Computed values

Within r²SCAN on r²SCAN+rVV10 geometries, an O atom (in C8H21HfN2O2; bonded to H and C; accepting 2 H bonds from O, donating an H bond to O) of the adsorbed product of the step O-Hf(NEtMe)3* + glycol → O-Hf(NEtMe)2(OCH2CH2OH)* + HNEtMe (earlier: Hf(NEtMe)4 binds at O-H and loses NEtMe as HNEtMe) on α-cristobalite SiO2(101) surface with 4.9 single silanol groups per nm² (at a coverage of 0.61/nm²) (remark: the product may have lower forms) is found to have a Bader charge on O in the ground state of -1.23 e, a net Bader charge of the core-ionized oxygen atom, core-hole charge included of -0.85 e and a core-hole-induced increase in the adsorbate's Bader electron count (overestimates CT) of 0.14.